Simulation summary

harmonic transition-state theory on r2SCAN+rVV10//rev-vdW-DF2 predicts that the splitting of adsorbed H2 into 2 adsorbed hydrogen atoms on the ruthenium (0001) surface carrying 5.9 C2H5 species per square nanometer (1.02 nm² of surface per periodic cell) (remark: the same calculation in rev-vdW-DF2 missed its lab check on clean surfaces' barriers; no saddle, as the path falls straight to the products) has a log10 k_b (s⁻¹ per site, unit coverages) at 300 °C of 4.3.

harmonic transition-state theory on RPBE//rev-vdW-DF2 gives the reaction CF3CHO* → CF3CO* + H* on Ir(100) (remark: no saddle was found on the path) a log10 k_b (s⁻¹ per site, unit coverages) at 300 °C of 5.1 and a log10 of the reactive uptake coefficient per gas-surface collision at T = 300 °C of -2.7.

harmonic transition-state theory on rev-vdW-DF2 gives Si3H8* → SiH3SiHSiH3* + H*, Co/Si-terminated CoSi(100), 2.6 acac nm⁻² precoverage (1.56 nm² cell, acac: acetylacetonate) (remark: this method missed its lab check on clean surfaces' barriers) a log10 k_b (s⁻¹ per site, unit coverages) at 300 °C of 10.4 and a log10 of the reactive sticking coefficient at 300 °C, neglecting site blocking by the layer of 0.0.

harmonic transition-state theory on rev-vdW-DF2 predicts that the decomposition of adsorbed SiH3N(C(CH3)(NCH(CH3)2))(CH(CH3)2) to adsorbed SiH2N(C(CH3)(NCH(CH3)2))(CH(CH3)2) and an adsorbed hydrogen atom on the Co/Si-terminated (110) surface of CoSi2 (remark: this method missed its lab check on barriers; it probably has a faster way to split) has a log10 k_b (s⁻¹ per site, unit coverages) at 300 °C of -2.2 and a log10 of the reactive uptake coefficient per gas-surface collision at T = 300 °C of -4.0.

harmonic transition-state theory on r2SCAN+rVV10//rev-vdW-DF2 gives the reaction Al(CH3)3* → Al(CH3)2* + CH3* on Al-terminated RuAl(100) precovered with 2.5 (EtCp) per nm² (1.61 nm² of surface per periodic cell) (remark: the same calculation in rev-vdW-DF2 missed its lab check on clean surfaces' barriers; the layer rearranges into a higher form than its reference, and a lower one may exist; an adsorbed state may be short-lived; the barrier may be far too high, as the path may not begin at the reactant's lowest pose; the saddle has no imaginary mode on a rigid slab; the search may have missed a lower arrangement of the layer) a log10 k_b (s⁻¹ per site, unit coverages) at 300 °C of 10.8.

harmonic transition-state theory on RPBE//rev-vdW-DF2 gives the reaction TaCl5* → TaCl4* + Cl* on Al-terminated Al3Ta(110) precovered with 4.3 I per nm² (1.4 nm² cell) (remark: the layer rearranges into a higher form than its reference, and a lower one may exist; an adsorbed state may be short-lived) a log10 k_b (s⁻¹ per site, unit coverages) at 300 °C of 13.1.

harmonic transition-state theory on optB88-vdW//rev-vdW-DF2 gives the dissociation SiH2Cl2* → SiHCl2* + H* on the mixed Ru/Si-terminated RuSi(110) surface (CsCl structure) precovered with 3.1 PF3 per nm² (0.97 nm² of surface per periodic cell) (remark: the same calculation in rev-vdW-DF2 missed its lab check on clean surfaces' barriers) a log10 k_b (s⁻¹ per site, unit coverages) at 300 °C of 8.3 and a log10 of the reactive sticking coefficient at 300 °C, neglecting site blocking by the layer of 0.0.

harmonic transition-state theory on rev-vdW-DF2 predicts that the reaction PtO(MeCp)* → PtO* + (MeCp)* on Pt(111) (remark: this method missed its lab check on barriers; the barrier may be far too high, as the path may not begin at the reactant's lowest pose) has a log10 k_b (s⁻¹ per site, unit coverages) at 300 °C of 5.0.

harmonic transition-state theory on rev-vdW-DF2 gives decomposition of adsorbed Al(CH3)2F to adsorbed Al(CH3)F and adsorbed CH3 on the Rh(100) surface (remark: this method missed its lab check on barriers; no saddle, as the path falls straight to the products; a reactant or product has no intact minimum) a log10 k_b (s⁻¹ per site, unit coverages) at 300 °C of 2.2.

harmonic transition-state theory on RPBE//rev-vdW-DF2 gives Si3H8* → SiH3SiHSiH3* + H* on I-precovered, Si-terminated tetragonal MoSi2(112) (5.6 I/nm²) (1.24 nm² of surface per periodic cell) (remark: the surface itself rearranges; the layer rearranges into a higher form than its reference, and a lower one may exist; the barrier may be far too high, as the path may not begin at the reactant's lowest pose; the search may have missed a lower arrangement of the layer) a log10 k_b (s⁻¹ per site, unit coverages) at 300 °C of 2.5.

harmonic transition-state theory on RPBE//rev-vdW-DF2 gives the reaction TiCpCl3* + H* → TiCpCl2* + HCl* on Si/Ti-terminated Ti5Si3(0001) (remark: the program warned about an electronic state; an adsorbate's ring lies on the surface, and has nearly left its metal; the path's real top is probably higher; only an estimate, as no saddle converged) a log10 k_b (s⁻¹ per site, unit coverages) at 300 °C of 9.1.

harmonic transition-state theory on RPBE//rev-vdW-DF2 gives the reaction Si3H8* → SiH3SiHSiH3* + H* on Si-terminated NbSi2(10-12) precovered with 7.8 CH3 per nm² (1.53 nm² cell) (remark: the surface itself rearranges; the layer rearranges into a higher form than its reference, and a lower one may exist; an adsorbed state may be short-lived; the barrier may be too high, as the path starts above the reactants' lowest state; may include a further rebuilding of the surface) a log10 k_b (s⁻¹ per site, unit coverages) at 300 °C of 5.8.

harmonic transition-state theory on rev-vdW-DF2 gives the reaction Hf(cyclo[C(CH2)CHCHCHCH])(MeCp)* → Hf(MeCp)* + cyclo[C(CH2)CHCHCHCH]* on Hf/N-terminated HfN(100) (remark: this method missed its lab check on barriers; the barrier may be far too high, as the path may not begin at the reactant's lowest pose; DFT didn't follow the whole path) a log10 k_b (s⁻¹ per site, unit coverages) at 300 °C of 6.2.

harmonic transition-state theory on r2SCAN+rVV10//rev-vdW-DF2 gives SiCl4* → SiCl3* + Cl* on C-precovered, Si-terminated Mo3Si(110) (8.9 C/nm²) (1.35 nm² of surface per periodic cell) (remark: the same calculation in rev-vdW-DF2 missed its lab check on clean surfaces' barriers; the surface itself rearranges; an adsorbed state may be short-lived; may include a further rebuilding of the surface; a lower path may have been missed) a log10 k_b (s⁻¹ per site, unit coverages) at 300 °C of -3.7.

harmonic transition-state theory on r2SCAN+rVV10//rev-vdW-DF2 gives the reaction Ti(cyclo[CCHCHCHCH])(N(CH3)2)3* → Ti(N(CH3)2)3* + cyclo[CCHCHCHCH]* on Si/Ti-terminated C54-TiSi2(131) (axes a < b < c) (remark: the same calculation in rev-vdW-DF2 missed its lab check on barriers; the barrier may be too low, as DFT didn't follow the whole path) a log10 k_b (s⁻¹ per site, unit coverages) at 300 °C of -9.3.

harmonic transition-state theory on optB88-vdW//rev-vdW-DF2 predicts that the reaction HfBr4* + SiH3* → HfBr3* + SiH3Br* on Si-terminated HfSi(210) (axes b < c < a) (remark: the same calculation in rev-vdW-DF2 missed its lab check on barriers; close to its periodic image, so may depend on the cell's size) has a log10 k_b (s⁻¹ per site, unit coverages) at 300 °C of 3.4.